First-principles data

ZrTaC<sub>2</sub> (P3m1), Sc-on-Ta substitution (Sc<sub>Ta</sub>) (site 2 of 3), substitution level 1/9 by GGA-PBEsol => ΔE<sub>sub</sub> -0.34 eV
MnAl12 (Im-3), Li substituting for Mn, 1 in 4 by PET-OMat-S (machine-learned potential) => ΔE<sub>sub</sub> 1.72 eV
L12 CoPt<sub>3</sub>, Ta-on-Co substitution (Ta<sub>Co</sub>), substitution level 1/8 by MACE-MPA-0 (machine-learned potential) => ΔE<sub>sub</sub> -2.78 eV
ordered In<sub>0.375</sub>Ga<sub>0.25</sub>Al<sub>0.375</sub>As (P222), Mg-on-In substitution (Mg<sub>In</sub>) (site 2 of 3), substitution level 1/6 by HSE (remark: doubtful: it includes the strain energy of another functional's geometry) => ΔE<sub>sub</sub> 0.43 eV
RbGaBr<sub>6</sub> (P1), Te-on-Br substitution (Te<sub>Br</sub>) (site 3 of 6), substitution level 1/18 by PET-OMat-S (machine-learned potential) => ΔE<sub>sub</sub> 2.30 eV
rocksalt scandium monoselenide, Li-on-Sc substitution (Li<sub>Sc</sub>), substitution level 1/16 by r²SCAN => ΔE<sub>sub</sub> -0.45 eV
Cd<sub>5</sub>ZnS<sub>4</sub>Te<sub>2</sub> (P3m1), Se-on-Te substitution (Se<sub>Te</sub>) (site 2 of 2), substitution level 1/8 by r²SCAN => ΔE<sub>sub</sub> -0.65 eV
Ba<sub>2</sub>Au<sub>4</sub>Ga<sub>3</sub>Sb (C222), La-on-Ba substitution (La<sub>Ba</sub>), substitution level 1/6 by HSE => ΔE<sub>sub</sub> -0.36 eV